{"compound": "first transition state in the aqueous cleavage of the Si-N bond of Si(OH)2-NH in the ring Si(OH)2NH(SiH2NH)2 (a cluster model of silicon nitride) by H3PO4", "system": "3 further explicit waters, etchant at 1 mol/L, associative path; at this point: Si-O forms", "method": "ωB97M-V/SMD//B3LYP-D4", "Si-N Wiberg bond order (bond to the leaving group)": 0.77, "intrinsic atomic orbital charge on the central Si [e]": 1.84, "intrinsic atomic orbital charge on the leaving N [e]": -1.20, "Si-O Wiberg bond order (forming bond)": 0.14}
{"compound": "the third intermediate in the aqueous cleavage of the Si-N bond of Si(NHSiH3)2F-NHSiH3 (a cluster model of silicon nitride) by HF with H3PO4", "system": "3 further explicit waters, etchant at 1 mol/L, its parts already together, associative path; at this point: adduct", "method": "ωB97M-V/SMD//B3LYP-D4", "Si-N Wiberg bond order (bond to the leaving group)": 0.48, "intrinsic atomic orbital charge on the central Si [e]": 1.83, "intrinsic atomic orbital charge on the leaving N [e]": -0.93, "Si-O Wiberg bond order (new bond)": 0.42}
{"compound": "second intermediate along the reaction coordinate for Si–N cleavage by HF2⁻ in water (SiCN modeled as a Si(CH3)2(NH2)-NHSiH3 cluster)", "system": "3 further explicit waters, etchant at 1 mol/L, associative path; at this point: adduct", "method": "ωB97M-V/SMD//B3LYP-D4", "Si-N Wiberg bond order (bond to the leaving group)": 0.60, "intrinsic atomic orbital charge on the central Si [e]": 1.64, "intrinsic atomic orbital charge on the leaving N [e]": -0.97, "Si-F Wiberg bond order (new bond)": 0.45}
{"compound": "second transition state in the aqueous cleavage of the Si-N bond of Si(NH2)2F-NH2 (a cluster model of silicon nitride) by water", "system": "3 further explicit waters, in pure water, associative path; at this point: 3 H transfers", "method": "ωB97M-V/SMD//B3LYP-D4", "Si-N Wiberg bond order (bond to the leaving group)": 0.68, "intrinsic atomic orbital charge on the central Si [e]": 1.79, "intrinsic atomic orbital charge on the leaving N [e]": -0.99}
{"compound": "first transition state in the aqueous cleavage of the Si-N bond of Si(NH2)2F-NHSiH3 (a cluster model of silicon nitride) by H3PO4 with H3O⁺", "system": "3 further explicit waters, etchant at 1 mol/L, its parts already together, associative path; at this point: Si-O forms", "method": "ωB97M-V/SMD//B3LYP-D4", "Si-N Wiberg bond order (bond to the leaving group)": 0.83, "intrinsic atomic orbital charge on the central Si [e]": 1.89, "intrinsic atomic orbital charge on the leaving N [e]": -1.20, "Si-O Wiberg bond order (forming bond)": 0.06}
{"compound": "third transition state in the aqueous cleavage of the Si-N bond of SiF3-NHSiH3 (a cluster model of silicon nitride) by HF with HCl", "system": "3 further explicit waters, etchant at 1 mol/L, its parts already together, associative path; at this point: Si-O forms and H transfer", "method": "ωB97M-V/SMD//B3LYP-D4", "Si-N Wiberg bond order (bond to the leaving group)": 0.48, "intrinsic atomic orbital charge on the central Si [e]": 2.05, "intrinsic atomic orbital charge on the leaving N [e]": -0.95, "Si-O Wiberg bond order (forming bond)": 0.04}
{"compound": "third transition state in the aqueous cleavage of the Si-N bond of SiH-NH at a corner of the cage Si4(NH)6, whose other corners bear H (a cluster model of silicon nitride) by F⁻", "system": "3 further explicit waters, etchant at 1 mol/L, associative path; at this point: Si-N breaks", "method": "ωB97M-V/SMD//B3LYP-D4", "Si-N Wiberg bond order (bond to the leaving group)": 0.19, "intrinsic atomic orbital charge on the central Si [e]": 1.58, "intrinsic atomic orbital charge on the leaving N [e]": -1.01}
{"compound": "the first intermediate in the aqueous cleavage of the Si-N bond of Si(OH)3-NHSiH3 (a cluster model of silicon nitride) by acid hydrolysis with H3O⁺", "system": "3 further explicit waters, etchant at 1 mol/L, associative path; at this point: adduct", "method": "ωB97M-V/SMD//B3LYP-D4", "Si-N Wiberg bond order (bond to the leaving group)": 0.44, "intrinsic atomic orbital charge on the central Si [e]": 1.86, "intrinsic atomic orbital charge on the leaving N [e]": -0.94}
{"compound": "2nd TS of Si-N scission in SiCN wet etching (etchant H3PO4, water solvent, cluster model Si(CH3)(NH2)2-NHSiH3)", "system": "3 further explicit waters, etchant at 1 mol/L, associative path; at this point: 2 H transfers", "method": "ωB97M-V/SMD//B3LYP-D4", "Si-N Wiberg bond order (bond to the leaving group)": 0.80, "intrinsic atomic orbital charge on the central Si [e]": 1.66, "intrinsic atomic orbital charge on the leaving N [e]": -1.16}
{"compound": "TS2 of the aqueous SiF3-N(SiH3)2 + H2O reaction assisted by NH3 (Si–N cleavage, cluster model of SiN_x)", "system": "3 further explicit waters, etchant at 1 mol/L, associative path; at this point: 2 H transfers", "method": "ωB97M-V/SMD//B3LYP-D4", "Si-N Wiberg bond order (bond to the leaving group)": 0.73, "intrinsic atomic orbital charge on the central Si [e]": 1.97, "intrinsic atomic orbital charge on the leaving N [e]": -1.33}
{"compound": "intermediate in the aqueous cleavage of the Si-N bond of SiCl(OH)2-NHSiH3 (a cluster model of nitride with leftover Cl) by OH⁻", "system": "3 further explicit waters, etchant at 1 mol/L, associative path; at this point: adduct", "method": "ωB97M-V/SMD//B3LYP-D4", "Si-N Wiberg bond order (bond to the leaving group)": 0.75, "intrinsic atomic orbital charge on the central Si [e]": 1.76, "intrinsic atomic orbital charge on the leaving N [e]": -1.18}
{"compound": "second intermediate species in Si–N bond rupture via H2SO4 attack on Si(NH2)3-NHSiH3 (a molecular model of silicon nitride) in water", "system": "3 further explicit waters, etchant at 1 mol/L, its parts already together, associative path; at this point: adduct", "method": "ωB97M-V/SMD//B3LYP-D4", "Si-N Wiberg bond order (bond to the leaving group)": 0.78, "intrinsic atomic orbital charge on the central Si [e]": 1.75, "intrinsic atomic orbital charge on the leaving N [e]": -1.18, "Si-O Wiberg bond order (new bond)": 0.76}